Calculated properties

formula & symmetry & system & theory & remark & result \\
\hline
Ga$_{2}$TeSe & P2/m & - & PET-MAD-S 1.6+D3(BJ) (machine-learned potential) & - & volume 27 Å³/atom \\
AgInGa$_{5}$ & P4/mmm & palladium replacing silver (PdAg), 1 in 8 & GGA-PBEsol & - & density of states within about 0.4 eV of the Fermi level 0.366 states/eV per atom \\
MgY$_{2}$Au (110) & P4/mmm & 10.4 Å film & HSE & doubtful: it includes the strain energy of another functional's geometry & surface energy 1.0 J/m2 \\
In3AlPAs3 & Pm & Sn substituting for Al, 1 in 4 & HSE & - & calculated widest gap near the Fermi level 0.600 eV; calculated gap between filled and empty levels 0.000 eV \\
CdZnTe2 & P3m1 & neutral Zn interstitial, 36-atom cell, from the pure elements & r²SCAN+rVV10+SOC & doubtful: it includes the strain energy of another functional's geometry & formation energy 1.7 eV \\
Sr$_{2}$RhGa$_{6}$ (10$\bar{1}$0) & P$\bar{3}$m1 & 10.4 Å film & r²SCAN & doubtful: it includes the strain energy of another functional's geometry & surface energy 0.6 J/m2 \\
HfPt$_{3}$S$_{2}$Se$_{6}$ & Cm & neutral antisite selenium on the sulfur sublattice (SeS) (next to 1 Hf and 2 Pt), 24-atom cell, from the pure elements & r²SCAN+D3(BJ) & - & formation energy 0.3 eV \\
AgInS$_{2}$ & Pmn2$_{1}$ & arsenic replacing sulfur (AsS) (next to 1 Ag and 3 In), 1 in 16 & DFT-LDA & - & density of states within about 0.4 eV of the Fermi level 0.144 states/eV per atom \\
ZrMnPt$_{2}$ & I4/mmm & - & r²SCAN & - & lattice constant a 4.107 Å; lattice constant c 7.804 Å; density 13.53 g/cm³; mean distance to the nearest neighbour 2.833 Å; shortest distance between two atoms 2.833 Å \\
NbFeIrAl (110) & F$\bar{4}$3m & 4.3 Å film & HSE & - & density of states within about 0.2 eV of the Fermi level 0.334 states/eV per atom; spin polarisation near the Fermi level 14.38 %; largest spin moment on one atom 2.887 μB \\
Mg2VO3 & Immm & N substituting for O (site 2 of 2), 1 in 18 & r²SCAN+rVV10 & doubtful & net spin moment of the cell 0.002 μB; largest spin moment on one atom 2.269 μB \\
Pd$_{3}$AuSb$_{8}$ (0001) & R$\bar{3}$ & 11.3 Å film & r²SCAN & - & density of states within about 0.2 eV of the Fermi level 0.436 states/eV per atom \\
Ag$_{4}$SnBi & F$\bar{4}$3m & indium replacing bismuth (InBi), 1 in 4 & r²SCAN & - & density of states within about 0.4 eV of the Fermi level 0.316 states/eV per atom \\
CoI$_{3}$ & R$\bar{3}$ & sheet, 3 layers & r²SCAN+rVV10 & - & hole mass (harmonic mean over directions) 0.659 m_e \\
Ni8Ga2Sb & C2/m & - & PET-OMat-S (machine-learned potential) & - & lowest optical phonon at the zone centre (negative if imaginary) 98.67 cm⁻¹ \\
HfZrMoIr (110) & F$\bar{4}$3m & 11.5 Å film & DFT-LDA & - & work function 4.5 eV \\
W$_{2}$MoVO$_{8}$ (010) & Cmm2 & 6.8 Å film & HSE & - & magnetic moment 0.1 μB/atom \\
L10 PtHg (110) & - & 4.2 Å film & HSE & doubtful & density of states within about 0.2 eV of the Fermi level 0.276 states/eV per atom \\
FeCo$_{5}$ (101) & P4/mmm & 14.3 Å film & HSE & - & largest spin moment on one atom 3.258 μB \\
MnCo$_{2}$Ga$_{3}$ & P4/mmm & - & PET-OMat-S (machine-learned potential) & without LO-TO splitting & highest zone-center phonon 246 cm-1 \\
Hf2FeCu & P4/mmm & - & r²SCAN & - & bulk modulus 138 GPa \\
MgVGe & P4/nmm & neutral vanadium-site vacancy (v$_{\mathrm{V}}$), 24-atom cell & r²SCAN+D3(BJ) & - & density of states within about 0.4 eV of the Fermi level 0.578 states/eV per atom \\
Mo4Rh5Zn & P4/mmm & - & GGA-PBEsol & - & elastic constant C33 405.8 GPa; elastic constant C44 173.9 GPa; Poisson's ratio (Hill average) 0.273; longitudinal speed of sound in a polycrystal 6.377 km/s; transverse speed of sound in a polycrystal 3.563 km/s; elastic Debye temperature 489.3 K \\
Ga$_{3}$NPAs & P3m1 & sulfur replacing arsenic (SAs) (site 1 of 2), 1 in 8 & r²SCAN & doubtful: the moment doesn't fit the electron count, so bands are partly filled on this k-mesh & calculated gap between filled and empty levels 0.000 eV \\